formula  space group  system  method  remark  isotropic part of the ¹⁷O hyperfine tensor [MHz]  axial component of the ¹⁷O hyperfine tensor, (A∥ − A_iso)/2 [MHz]  nuclear quadrupole coupling constant of ¹⁷O [MHz]  Voronoi spin population of the atom [electrons]
α-Al2O3  R-3c  C on Al's site next to a vacancy of Al, charge +2, spin 2, about C1 symmetry, nucleus: O with 4 Al at 1.87 to 1.99 Å, 9.97 Å from the atom with the most spin  DD-PBE0 on HSE06 geometries  the ground state is unsure  -7.26  -5.38  3.14  0.120
HfO2  Pca21  Mg on Hf's site next to interstitial H, charge 0, spin 1/2, about C1 symmetry, nucleus: O with 3 Hf at 2.02 to 2.21 Å, 2.6 Å from the atom with the most spin  PBEsol on HSE06 geometries  this charge is never the stable one; the electron may be partly the host's own  -9.13  -17.1  1.75  0.108